We ran Meep, on r2SCAN with the gap of HSE06 on V2SiO5 [No. 141] and found that its WGP extinction ratio at 193 nm is 14.5 dB and its wire grid polarizer transmission (193 nm) is 43 %.

When SrNi2Ge [No. 194] is calculated with Meep, on r2SCAN, the WGP extinction ratio at 193 nm is 21.1 dB and the wire grid polarizer transmission (193 nm) is 27 %.

When rock-salt hafnium(IV) carbide [No. 225] (gap: HSE06, wavelength: 193, period: 100, width: 30, height: 150) is calculated with Meep, on PBEsol, the WGP extinction ratio at 193 nm is 28.1 dB and the wire grid polarizer transmission (193 nm) is 28 %.

When RbSc5Te8 [C2/m] is calculated with Meep, on r2SCAN+rVV10 with the gap of HSE06, the WGP extinction ratio at 193 nm is 22.8 dB and the wire grid polarizer transmission (193 nm) is 28 %.